Simulation summary

| Formula | Space group | System | Theory | Remark | Result |
|---|---|---|---|---|---|
| Sn₃CdSeTe₃ | Pmmm, #47 | - | optB88-vdW | - | density of states within about 0.4 eV of the Fermi level 0.178 states/eV per atom |
| beta-titanium(III) chloride | - | neutral Cl self-interstitial, 24-atom supercell | r2SCAN+rVV10 | doubtful | density of states within about 0.4 eV of the Fermi level 0.212 states/eV per atom; spin polarisation near the Fermi level -10.34 %; net spin moment of the cell 0.841 μB |
| CdBe4Au3 | R3 | Zn substituting for Be (13-fold site), 12.5% Zn | PBE+D3(BJ) | - | density of states within about 0.4 eV of the Fermi level 0.195 states/eV per atom |
| beta-WB | Cmcm | neutral W vacancy, 28-atom cell | r²SCAN | - | density of states within about 0.4 eV of the Fermi level 0.339 states/eV per atom |